Simulation summary

surface decomposition of CH3CH2CH2* to CH3CHCH2* + H* on the Si termination of Mo3Si(110) was studied in harmonic transition-state theory on RPBE//rev-vdW-DF2, where its log₁₀ of the forward rate constant kf (s⁻¹) at 200 °C equals 0.9, its log₁₀ of the forward rate constant kf (s⁻¹) at 300 °C equals 2.9, its log₁₀ of the forward rate constant kf (s⁻¹) at 400 °C equals 4.4 and its log10 of the reverse rate coefficient in s⁻¹ per surface site at 300 °C, for unit coverages of the reacting species equals 11.0. Within harmonic transition-state theory on optB88-vdW//rev-vdW-DF2, the elementary step CH4* → CH3* + H* on CH3-precovered Ru(0001) (6.9 CH3/nm²) (1.02 nm² of surface per periodic cell) (remark: the same calculation in rev-vdW-DF2 missed its lab check on clean surfaces' barriers) is found to have a log₁₀ of the forward rate constant kf (s⁻¹) at 200 °C of 2.4, a log₁₀ of the forward rate constant kf (s⁻¹) at 300 °C of 3.7, a log₁₀ of the forward rate constant kf (s⁻¹) at 400 °C of 4.7, a log10 of the reverse rate coefficient in s⁻¹ per surface site at 300 °C, for unit coverages of the reacting species of 8.4 and a log10 γ (reaction probability per gas-phase collision with the surface, no blocking by the layer, 300 °C) of -6.9. CHCHCCCH* → CHCHC* + CHC* on Co/Si-terminated CoSi(100) was studied in harmonic transition-state theory on RPBE//rev-vdW-DF2, where its log₁₀ of the forward rate constant kf (s⁻¹) at 200 °C equals 1.1, its log₁₀ of the forward rate constant kf (s⁻¹) at 300 °C equals 3.3, its log₁₀ of the forward rate constant kf (s⁻¹) at 400 °C equals 4.8 and its log10 of the reverse rate coefficient in s⁻¹ per surface site at 300 °C, for unit coverages of the reacting species equals 7.4. Within harmonic transition-state theory on rev-vdW-DF2, SiFI2* → SiI2* + F* on Ni/Si-terminated NiSi(111) (remark: this method missed its lab check on barriers; no saddle was found on the path) is found to have a log₁₀ of the forward rate constant kf (s⁻¹) at 200 °C of 7.7, a log₁₀ of the forward rate constant kf (s⁻¹) at 300 °C of 8.7 and a log₁₀ of the forward rate constant kf (s⁻¹) at 400 °C of 9.4. Within harmonic transition-state theory on rev-vdW-DF2, the reaction MoCp(NO)* → Mo(Cp)* + NO* on Mo(110) (remark: this method missed its lab check on barriers; only an estimate, as no saddle converged) is found to have a log₁₀ of the forward rate constant kf (s⁻¹) at 200 °C of 2.6, a log₁₀ of the forward rate constant kf (s⁻¹) at 300 °C of 4.5, a log₁₀ of the forward rate constant kf (s⁻¹) at 400 °C of 5.8 and a log10 of the reverse rate coefficient in s⁻¹ per surface site at 300 °C, for unit coverages of the reacting species of 5.5. the reaction Rh(hfac)* + H* → Rh* + Hhfac* on Rh(211) (Hhfac: hexafluoroacetylacetone (enol), hfac: hexafluoroacetylacetonate) was studied in harmonic transition-state theory on r2SCAN+rVV10//rev-vdW-DF2 (remark: the same calculation in rev-vdW-DF2 missed its lab check on barriers; the saddle is only one stage's, and another may be higher; DFT didn't follow the whole path; the slab's lower magnetic state isn't used), where its log₁₀(k1/s⁻¹), forward step, per site with θ = 1 for each adsorbed reactant, T = 200 °C equals 1.7, its log₁₀(k1/s⁻¹), forward step, per site with θ = 1 for each adsorbed reactant, T = 300 °C equals 3.7, its log₁₀(k1/s⁻¹), forward step, per site with θ = 1 for each adsorbed reactant, T = 400 °C equals 5.2 and its log10 of the reverse rate coefficient in s⁻¹ per surface site at 300 °C, for unit coverages of the reacting species equals 6.8. Within harmonic transition-state theory on rev-vdW-DF2, the reaction NH3* + I* → NH2* + HI* on Ir(111) (remark: this method missed its lab check on barriers; no saddle, and the path may rise further) is found to have a log₁₀(k1/s⁻¹), forward step, per site with θ = 1 for each adsorbed reactant, T = 200 °C of -13.3, a log₁₀(k1/s⁻¹), forward step, per site with θ = 1 for each adsorbed reactant, T = 300 °C of -8.5, a log₁₀(k1/s⁻¹), forward step, per site with θ = 1 for each adsorbed reactant, T = 400 °C of -5.1 and a log10 of the reverse rate coefficient in s⁻¹ per surface site at 300 °C, for unit coverages of the reacting species of 8.6. CH3N(CH3)CH2C(CH3)O_ad → CH3N(CH3)CH2C(CH2)O_ad + H_ad on δ-Ni2Si (100) (Ni-terminated, axes b < a < c) was studied in harmonic transition-state theory on rev-vdW-DF2 (remark: this method missed its lab check on barriers), where its log₁₀ of the forward rate constant kf (s⁻¹) at 200 °C equals 8.8, its log₁₀ of the forward rate constant kf (s⁻¹) at 300 °C equals 9.4, its log₁₀ of the forward rate constant kf (s⁻¹) at 400 °C equals 9.8, its log10 of the reverse rate coefficient in s⁻¹ per surface site at 300 °C, for unit coverages of the reacting species equals 7.8 and its log10 of the fraction of gas-phase collisions with the surface that lead to reaction at 300 °C equals 0.0. Within harmonic transition-state theory on r2SCAN+rVV10//rev-vdW-DF2, the reaction Al(C2H5)3Br* + TiBr3* → Al(C2H5)2Br* + Ti(C2H5)Br3* on Al-terminated Al3Ti(110) (remark: the same calculation in rev-vdW-DF2 missed its lab check on barriers; may include the slab's own magnetism; the program warned about an electronic state; the barrier may be too low, as DFT didn't follow the whole path; a reactant or product has no intact minimum) is found to have a log₁₀(k1/s⁻¹), forward step, per site with θ = 1 for each adsorbed reactant, T = 200 °C of 5.8, a log₁₀(k1/s⁻¹), forward step, per site with θ = 1 for each adsorbed reactant, T = 300 °C of 6.9 and a log₁₀(k1/s⁻¹), forward step, per site with θ = 1 for each adsorbed reactant, T = 400 °C of 7.6. Within harmonic transition-state theory on rev-vdW-DF2, surface decomposition of SiH3N(CH3)2* to SiH2N(CH3)2* + H* on the Si termination of NbSi2(10-12) (remark: this method missed its lab check on barriers; it probably has a faster way to split) is found to have a log₁₀ of the forward rate constant kf (s⁻¹) at 200 °C of 13.0, a log₁₀ of the forward rate constant kf (s⁻¹) at 300 °C of 13.0, a log₁₀ of the forward rate constant kf (s⁻¹) at 400 °C of 13.1, a log10 of the reverse rate coefficient in s⁻¹ per surface site at 300 °C, for unit coverages of the reacting species of 8.7 and a log10 of the fraction of gas-phase collisions with the surface that lead to reaction at 300 °C of 0.0. Within harmonic transition-state theory on rev-vdW-DF2, the reaction SiF* → F* + Si* on Si/Ti-terminated C54-TiSi2(131) (axes a < b < c) (remark: this method missed its lab check on barriers; the saddle is mainly another motion than the bond's breaking) is found to have a log₁₀ of the forward rate constant kf (s⁻¹) at 200 °C of 11.3, a log₁₀ of the forward rate constant kf (s⁻¹) at 300 °C of 11.5, a log₁₀ of the forward rate constant kf (s⁻¹) at 400 °C of 11.6 and a log10 of the reverse rate coefficient in s⁻¹ per surface site at 300 °C, for unit coverages of the reacting species of 3.5. Within harmonic transition-state theory on rev-vdW-DF2, Al(CH3)ClI* → Al(CH3)I* + Cl* on the Al-terminated θ-CuAl2(001) surface (remark: this method missed its lab check on barriers) is found to have a log₁₀ of the forward rate constant kf (s⁻¹) at 200 °C of 9.4, a log₁₀ of the forward rate constant kf (s⁻¹) at 300 °C of 10.1, a log₁₀ of the forward rate constant kf (s⁻¹) at 400 °C of 10.5, a log10 of the reverse rate coefficient in s⁻¹ per surface site at 300 °C, for unit coverages of the reacting species of 10.6 and a log10 of the fraction of gas-phase collisions with the surface that lead to reaction at 300 °C of 0.0.